## B27-TiB, (0 0 1) slab, slab thickness = 4.5 Å
PBE results
WF: 3.43 eV

## 1T-PtSe2, free-standing 2D crystal, 4-layer
LDA results
WF: 5.00 eV

## Co2GeSi (P21), (1 0 0) slab, slab thickness = 9.0 Å
PBE results
WF: 4.30 eV

## WC-type MoP, (11-20) slab, slab thickness = 6.4 Å
PW91 results
WF: 4.59 eV

## Li2Sn5 (P4/mbm), (100) surface, 5.1 Å film
r2SCAN results
WF: 3.78 eV

## AuZr2 intermetallic (I4/mmm), (0 0 1) slab, slab thickness = 5.7 Å
PBE results
WF: 3.87 eV

## CsCl-type AlSc, (1 1 0) slab, slab thickness = 7.1 Å
r2SCAN results
WF: 4.02 eV

## MoPtNi intermetallic (Imm2), (1 0 0) slab, slab thickness = 5.4 Å
PBE results
WF: 4.51 eV